DFT results

Ti2CuAl3 [Cm] (-1.5% biaxial strain in the (010) plane) was studied in DFT (PBE), where its calculated band gap equals 0.0 eV.

ScBi2AlO6 [R3] was studied in DFT-LDA, where its calculated band gap equals 2.9 eV.

Mg2TiGeO6 [R3] (+1% biaxial strain in the (0001) plane) was studied in HSE06 hybrid DFT, where its calculated band gap equals 4.8 eV.

Within HSE06 hybrid DFT, scandium mononitride [P6_3mc] (on the lattice of InN) is found to have a calculated band gap of 4.1 eV. Measurements on unstrained ScN (Fm-3m) find a band gap of 0.9 eV.